First-principles data

compound	space group	method	main component Vzz of the EFG tensor at Y [×10²¹ V/m²]	electric field gradient asymmetry η at the yttrium nucleus	main component Vzz of the EFG tensor at Ni [×10²¹ V/m²]	electric field gradient asymmetry η at the nickel nucleus	magnitude of the Ni quadrupole coupling constant [MHz]	highest ν_NQR(Ni) [MHz]
YNi2Ir3	P6/mmm	r2SCAN meta-GGA	3.66	0.00	-0.45	0.00	1.75	0.874